formula; symmetry; system; functional; computed band gap [eV]
Ga₂IrSc(110); Cmcm; 3.8 Å film; rMS-RPBEl; 0.00